a mean-field microkinetic model on rev-vdW-DF2 (worse than guessing on published processes) gives thermally driven ALD of rhodium on Rh(111) in [RhCp(η4-butadiene)]–CH3CH2I–H2 ABC cycles (doses: 10 Pa for 2 s then 100 Pa for 10 s then 100 Pa for 10 s, with 5 s purges) (remark: this model missed its lab check; the precursor already loosens a ligand as it lands; the model has no sink for the precursor's carbon, so any that stays limits growth; self-limited growth) a net areal density of Rh atoms added per cycle at 300 °C of 1.8 atoms/nm² and a net areal density of Rh atoms added per cycle at 400 °C of 1.8 atoms/nm².